First-principles data

At the HSE06+D3(BJ) level, the neutral H interstitial in Ca1 O4 Sb2 (No. 12) (supercell of 28 atoms) (remark: doubtful: a hybrid seldom loses a moment, so this one has probably kept a false state from its start) shows a calculated widest gap near the Fermi level of 2.744 eV, a calculated gap between filled and empty levels of 0.000 eV, a net spin moment of the cell of 0.000 μB and a largest spin moment on one atom of 0.000 μB.
At the DFT-PBEsol level, a Hg substitutional on Zn (site 4 of 7) in Mg1 S5 Te3 Zn7 (No. 8) (sublattice concentration 1/14) shows a substitution energy of 1.18 eV.